| Compound | Symmetry | Case | Theory | Remark | Result |
|---|---|---|---|---|---|
| 4H-SiC | P63mc | Cr on Si's site, 4H polytype, charge -2, spin 2, on the quasi-cubic site of Si, about C3v symmetry, nucleus: Cr with 4 C at 2.05 to 2.07 Å, part of the defect and with the most spin | PBEsol on HSE06 geometries | - | net spin within the atom's Voronoi cell 3.013 electrons |
| c-Si | - | substitutional Ge adjacent to a Cr interstitial defect (Ge(Si)–Cr(i)), charge +1, spin 5/2, about C2v symmetry, nucleus: Si with 4 Si at 2.33 to 2.35 Å, 4.82 Å from the atom with the most spin, mean of 2 alike | HSE | - | net spin within the atom's Voronoi cell 0.010 electrons; Ns↑ − Ns↓ in the atom's PAW sphere 0.002 electrons; atomic d spin population ρd (PAW sphere) 0.002 electrons |
| sinoite (Si2N2O) | - | Cu atom occupying a Si lattice site (CuSi), charge 0, spin 3/2, about C1 symmetry, nucleus: Si with 1 O at 1.61 Å and 3 N at 1.70 to 1.75 Å, 3.11 Å from the atom with the most spin | DD-PBE0 on HSE06 geometries | - | net spin within the atom's Voronoi cell 0.005 electrons |
| α-quartz SiO2 | P3221, No. 154 | C atom occupying an O lattice site adjacent to a C atom occupying an O lattice site (CO–CO), charge -1, spin 1/2, about C1 symmetry, nucleus: Si with 3 O at 1.63 to 1.66 Å and 1 C at 1.80 Å, 2.83 Å from the atom with the most spin | DD-PBE0 on HSE06 geometries | - | net spin within the atom's Voronoi cell 0.035 electrons |
| baddeleyite-type HfO2 | - | F atom occupying an O lattice site adjacent to a N interstitial defect (F(O)–N(i)), charge +1, spin 1/2, on the O site with 3 Hf at a mean 2.08 Å, about C1 symmetry, nucleus: Hf with 7 O at 2.07 to 2.29 Å and 1 N at 2.27 Å, 2.27 Å from the atom with the most spin | DD-PBE0 on HSE06 geometries | this charge is never the stable one | net spin within the atom's Voronoi cell -0.007 electrons |
| diamond (C) | - | vacancy adjacent to a H interstitial defect (v(C)–H(i)), charge -1, spin 1, about C3v symmetry, nucleus: C with 1 H at 1.07 Å and 3 C at 1.51 Å, 2.73 Å from the atom with the most spin | r2SCAN on HSE06 geometries | - | net spin within the atom's Voronoi cell -0.006 electrons |
| rutile SnO2 | - | Fe atom occupying a Sn lattice site (FeSn), charge +1, spin 3/2, about D2h symmetry, nucleus: Sn with 6 O at 2.05 to 2.15 Å, 3.72 Å from the atom with the most spin, mean of 4 alike | HSE | the ground state is unsure | net spin within the atom's Voronoi cell 0.002 electrons; Ns↑ − Ns↓ in the atom's PAW sphere 0.002 electrons; spin-up minus spin-down p occupation in the atom's PAW sphere 0.001 electrons; atomic d spin population ρd (PAW sphere) -0.001 electrons |
| β-Si3N4 | - | missing N atom adjacent to a H interstitial defect (v(N)–H(i)), charge +1, spin 1/2, on the N site with 3 Si at a mean 1.73 Å, about Cs symmetry, nucleus: Si with 3 N at 1.71 to 1.73 Å, with the most spin | r2SCAN on HSE06 geometries | this charge is never the stable one | net spin within the atom's Voronoi cell 0.216 electrons |